Simulation summary

## W2MoSe2Te4 (space group P-6m2), neutral W interstitial (W_{i}), supercell of 36 atoms
r2SCAN+rVV10 results
displacement d_max of the most displaced host atom: 1.480 Å